Simulation summary

We ran r2SCAN+rVV10 on C6H6Cl6FeO9Ru2 (space group P-1) and found that its net moment is 0.13 μB/atom. When USb2 (uranium diantimonide) (space group P4/nmm) (under uniaxial strain of +1.5% in the [100] direction, other dimensions fixed) is calculated with r2SCAN, the net moment is 0.00 μB/atom. We ran PBEsol on CeIrAl4Ge2 (space group P4/mmm) and found that its net moment is 0.07 μB/atom. When AlMn (space group P4/mmm) (+2.4% (001) biaxial strain, out-of-plane dimension fixed) is calculated with PBEsol (remark: not the ground state), the net moment is 0.00 μB/atom. When CoNiCu (space group P4/nmm) is calculated with r2SCAN, the net moment is 0.79 μB/atom. We ran PBEsol on VNi7 (space group Fm-3m) (+3% biaxial strain in the (001) plane, other dimensions held) and found that its net moment is 0.24 μB/atom. When CeZnCd (space group P-62m) is calculated with HSE06 (remark: doubtful), the net moment is 0.38 μB/atom. When MnSe (manganese selenide) (space group P-3m1) (+2% (0001) biaxial strain) is calculated with rev-vdW-DF2 (remark: doubtful: it relaxed to a cell whose proportions differ from the given one's by over 8%), the net moment is 0.00 μB/atom.